With r2SCAN meta-GGA, we obtain for cubic BiTiO3 (Pm-3m, no. 221) a density of states within about 0.2 eV of the Fermi energy of 0.464 states/eV per atom. Calculations on cubic RuRhNiAl (F-43m, no. 216) with PET-OMat-S (machine-learned potential) (remark: without LO-TO splitting) yield a highest optical phonon frequency at Γ of 313 cm⁻¹. With DFT (PBEsol), we obtain for Cd4S2SeTe (P3m1) (P3m1 order with 30% unlike pairs) a formation energy per atom of -0.53 eV/atom. Calculations on monoclinic Al3PAsSb (Cm, no. 8) with PET-OMat-S (machine-learned potential) yield a formation energy per atom of -0.39 eV/atom. Calculations on t-Se with DFT (PBE) yield a lowest q = 0 optical phonon frequency ν_opt (minus sign if imaginary) of 91.34 cm⁻¹. Calculations on trigonal TiSi2C3 (P3m1, no. 156) (biaxial ε∥ = -1.5%, (0001) plane) with DFT (PBEsol) (remark: doubtful) yield a hole effective mass mh* harmonically averaged over directions of 0.840 m0. Calculations on orthorhombic Zr3Ti3In2C2 (Pmmm, no. 47) with DFT-LDA yield a density of states within about 0.2 eV of the Fermi energy of 0.714 states/eV per atom and a relative energy vs. P-4m2 ordering of -31.82 meV atom⁻¹. With DFT (PBEsol), we obtain for orthorhombic PbSiGe6 (Amm2, no. 38) (under uniaxial strain of +0.8% in the [010] direction) a cell volume per atom of 25.3 Å3/atom. With DFT (PBE), we obtain for monoclinic PtNi5 (P2/m, no. 10) (under uniaxial strain of +1.5% in the [010] direction) a magnetization M of 0.59 Bohr magnetons per atom. With DFT (PBE), we obtain for cubic Pt7Au (Fm-3m, no. 225) a calculated electronic band gap of 0.00 eV. Calculations on tetragonal Pb2ZrRuO6 (I4/m, no. 87) with MACE-MPA-0 (machine-learned potential) yield a lowest q = 0 optical phonon frequency ν_opt (minus sign if imaginary) of -53.18 cm⁻¹. With PBE+D3(BJ), we obtain for trigonal WReSSe3 (P3m1, no. 156) a formation energy per atom of -0.41 eV/atom.